Simulation summary

Within PBEsol on HSE06 geometries, substitutional Os on the Hf site (OsHf) in monoclinic HfO$_{2}$ (charge -3, spin 1/2, about C1 symmetry, nucleus: Os with 4 O at 1.97 to 2.09 Å and 1 Hf at 2.62 Å, part of the defect and with the most spin) (remark: transition-metal guests' couplings missed their lab check; this charge is never the stable one; the orbital term is left out, and may be large; the isotropic part lacks core polarization) is found to have an axial ¹⁸⁹Os hyperfine coupling b (A∥ = a + 2b) of -78.9 MHz.

Substitutional Os on the Al site (OsAl) in corundum (Al$_{2}$O$_{3}$) (charge +3, spin 1, about C1 symmetry, nucleus: Os with 6 O at 1.83 to 1.96 Å, part of the defect and with the most spin) was studied in HSE06 (remark: transition-metal guests' couplings missed their lab check; the orbital term is left out, and may be large; the isotropic part lacks core polarization; in a test radical the isotropic part was over 25% off the all-electron value), where its axial ¹⁸⁹Os hyperfine coupling b (A∥ = a + 2b) equals 36.5 MHz.

Within DD-PBE0 on HSE06 geometries, Os on Ti's site in tetragonal SrTiO3 (space group I4/mcm) (charge 0, spin 1, about C1 symmetry, nucleus: Os with 6 O at 1.93 to 2.00 Å, part of the defect and with the most spin) (remark: transition-metal guests' couplings missed their lab check; some of the distortion may be the host's own; the orbital term is left out, and may be large; the isotropic part lacks core polarization) is found to have an axial ¹⁸⁹Os hyperfine coupling b (A∥ = a + 2b) of 37.4 MHz.

Within PBEsol on HSE06 geometries, substitutional Os on the Ge site (OsGe) in rutile GeO$_{2}$ (charge +1, spin 3/2, about D2h symmetry, nucleus: Os with 6 O at 1.93 to 1.94 Å, part of the defect and with the most spin) (remark: transition-metal guests' couplings missed their lab check; the ground state is unsure; not a gapped ground state in this method; the orbital term is left out, and may be large; the isotropic part lacks core polarization) is found to have an axial ¹⁸⁹Os hyperfine coupling b (A∥ = a + 2b) of 4.06 MHz.